Simulation summary

Q: What does PBEsol give for rocksalt scandium monoarsenide (Fm-3m)?
A: The formation energy is -1.42 eV per atom.
Experiment gives it a formation enthalpy of -272.7 kJ/mol, or -1.413 eV/atom (NaCl type, 298 K).

Task: estimate the r2SCAN result for L12 Pt3Pb (Pm-3m).
Answer: formation energy -0.11 eV per atom